Simulation summary

We ran r2SCAN on Cu migration along the hcp Ru (10-11)[1-210] symmetric tilt GB (remark: this method missed its lab check) and found that its migration barrier of the Cu_Ru–V_Ru complex in the [1-210] direction is 1.87 eV and its migration barrier of the Cu_Ru–V_Ru complex in the [10-1-2] direction is 2.52 eV.